{"formula": "Mo3W4Ta", "sg": "Pmmm, orthorhombic", "case": "Mo-site Re (site 1 of 2), 1 in 12", "xc": "BEEF-vdW", "N(E) within ~0.4 eV of EF [states/eV per atom]": 0.473}